## HCHO adsorbed on Mo/Si-terminated tetragonal MoSi2(110)
RPBE//rev-vdW-DF2 results
remark: the same calculation in rev-vdW-DF2 missed its lab check on binding energies
Gibbs adsorption energy within the harmonic approximation at 200 °C and 10 Pa: 0.26 eV
Gibbs adsorption energy within the harmonic approximation at 300 °C and 10 Pa: 0.53 eV
Gibbs adsorption energy within the harmonic approximation at 400 °C and 10 Pa: 0.79 eV

## SiI3N(C(CH3)(NCH(CH3)2))(CH(CH3)2) adsorbed on Co/Si-terminated CoSi2(110)
optB88-vdW//rev-vdW-DF2 results
remark: the same calculation in rev-vdW-DF2 missed its lab check on binding energies; a lower, chelated state may have been missed
Gibbs adsorption energy within the harmonic approximation at 200 °C and 10 Pa: 0.40 eV
Gibbs adsorption energy within the harmonic approximation at 300 °C and 10 Pa: 0.71 eV
Gibbs adsorption energy within the harmonic approximation at 400 °C and 10 Pa: 1.01 eV

## CH3CH(CH3)CH3 adsorbed on Hf/N-terminated HfN(100)
optB88-vdW//rev-vdW-DF2 results
remark: the same calculation in rev-vdW-DF2 missed its lab check on binding energies; the program warned about an electronic state
Gibbs adsorption energy within the harmonic approximation at 200 °C and 10 Pa: 0.61 eV
Gibbs adsorption energy within the harmonic approximation at 300 °C and 10 Pa: 0.84 eV
Gibbs adsorption energy within the harmonic approximation at 400 °C and 10 Pa: 1.06 eV

## TiF4 adsorbed on Si-terminated C49-TiSi2(021) (axes a < c < b)
rev-vdW-DF2 results
remark: this method missed its lab check on binding energies
Gibbs adsorption energy within the harmonic approximation at 200 °C and 10 Pa: 0.83 eV
Gibbs adsorption energy within the harmonic approximation at 300 °C and 10 Pa: 1.04 eV
Gibbs adsorption energy within the harmonic approximation at 400 °C and 10 Pa: 1.26 eV